Calculated properties

According to ωB97M-V with measured sublimation enthalpies and rev-vdW-DF2's formation energy of the solid, the reaction TiI4(g) + Si2Cl6(g) + 5 H2(g) → TiSi2(s) + 6 HCl(g) + 4 HI(g) (remark: this method missed its lab check) has a reaction enthalpy ΔH at T = 298 K of 5.73 eV.
According to ωB97M-V with measured sublimation enthalpies, solid nickel formation via NiCl₂(g) + 1/2 N₂H₄(g) → Ni(s) + 1/2 N₂(g) + 2 HCl(g) (remark: this method missed its lab check) has a reaction enthalpy ΔH at T = 298 K of -1.63 eV.
At the ωB97M(2) with measured sublimation enthalpies and rev-vdW-DF2's formation energy of the solid level, the reaction MoO2Cl2(g) + 10 SiH2Cl2(g) → MoSi2(s) + 5 SiHCl3(g) + SiCl2(g) + 2 SiO(g) + 5 H2(g) + 5 HCl(g) (remark: the same calculation in ωB97M-V missed its lab check) shows a reaction enthalpy ΔH at T = 298 K of 4.14 eV.
At the ωB97M-V with measured sublimation enthalpies level, the reaction Cu(acac)2(g) + CH3CH2OH(g) → Cu(s) + 2 Hacac(g) + CH3CHO(g) (Hacac: acetylacetone (enol), acac: acetylacetonate) (remark: this method missed its lab check) shows a reaction enthalpy ΔH at T = 298 K of -0.11 eV.
At the ωB97M(2) with measured sublimation enthalpies level, W(C₆H₆)₂(g) + 6 HCHO(g) → W(s) + 6 C₂H₂(g) + 6 CO(g) + 6 H₂(g) (remark: the same calculation in ωB97M-V missed its lab check) shows a reaction enthalpy ΔH at T = 298 K of 11.17 eV.
At the CCSD(T) with measured sublimation enthalpies level, the reaction Rh(acac)(cod)(g) + 1/2 CH3OH(g) → Rh(s) + cod(g) + Hacac(g) + 1/2 HCHO(g) (Hacac: acetylacetone (enol), acac: acetylacetonate, cod: 1,5-cyclooctadiene) shows a reaction enthalpy ΔH at T = 298 K of 0.44 eV.
According to CCSD(T) with measured sublimation enthalpies, the reaction MoCp2Cl2(g) + 5 O2(g) → Mo(s) + Cl2(g) + 10 CO(g) + 5 H2(g) has a reaction enthalpy ΔH at T = 298 K of -11.69 eV.
At the ωB97M(2) with measured sublimation enthalpies and rev-vdW-DF2's formation energy of the solid level, the reaction 5 Ti(N(CH3)2)4(g) + 9 SiH2Cl2(g) → Ti5Si3(s) + 6 SiHCl3(g) + 20 CH3NCH2(g) + 16 H2(g) (remark: the same calculation in ωB97M-V missed its lab check) shows a reaction enthalpy ΔH at T = 298 K of 21.90 eV.